Simulation summary

Ag2CrO2, (10-10) film, about 10 Å thick | HSE06 | average DOS within approximately ±0.2 eV of the Fermi level 0.122 states/eV per atom | DOS spin polarization near E$_{F}$ 56.50 % | largest local magnetic moment (spin contribution) 2.564 μB
(11$\bar{2}$0)-oriented Y$_{2}$TeS surface (R3m, #160), film 7.9 angstroms in thickness | PBEsol | average DOS within approximately ±0.2 eV of the Fermi level 0.710 states/eV per atom
(110)-oriented intermetallic Fe$_{3}$Co$_{2}$Pt$_{4}$Ni surface (Pmm2, #25), film 6.4 angstroms in thickness | HSE06 | average DOS within approximately ±0.2 eV of the Fermi level 0.279 states/eV per atom | DOS spin polarization near E$_{F}$ -17.11 % | largest local magnetic moment (spin contribution) 3.618 μB
intermetallic VWRu, (100) film, ≈8 Å thick, Ru → Os substitution at the outermost Ru sites | r²SCAN | average DOS within approximately ±0.2 eV of the Fermi level 0.923 states/eV per atom